Computed values

According to DFT-PBE, CoNiO2 (P2/m) (+2.4% biaxial strain in the (100) plane) (remark: doubtful) has a density of states within about 0.4 eV of the Fermi energy of 0.868 states/eV per atom. According to DFT-PBEsol, T2-V5B2Si (+2.4% uniaxial strain along [100]) has a density of states within about 0.4 eV of the Fermi energy of 0.495 states/eV per atom, a ΔE vs. the undeformed cell of 8.466 meV per atom and a uniaxial tensile stress (negative in compression) of 10.20 GPa. According to DFT-PBEsol, Pd2Ni6Ge7Si (Pm) (+1% biaxial strain in the (001) plane) has a density of states within about 0.4 eV of the Fermi energy of 0.299 states/eV per atom, a ΔE vs. the undeformed cell of 1.906 meV per atom and an average in-plane stress (σxx + σyy)/2 (tensile > 0) of 2.300 GPa. At the DFT-PBEsol level, CaZrIr6Si4 (P6/mmm) shows a density of states within about 0.4 eV of the Fermi energy of 0.355 states/eV per atom. At the WC level, ordered W0.5Mo0.5Si2 (Cmme) (+1% biaxial strain in the (010) plane) shows a density of states within about 0.4 eV of the Fermi energy of 0.118 states/eV per atom. According to DFT (LDA), Hf2Ag (Cmcm) has a density of states within about 0.4 eV of the Fermi energy of 0.975 states/eV per atom. According to r2SCAN+D4, Cu6SbAsSe8 (Amm2) has a density of states within about 0.4 eV of the Fermi energy of 0.336 states/eV per atom. At the PW91 level, TiWCN (P3) shows a density of states within about 0.4 eV of the Fermi energy of 0.356 states/eV per atom.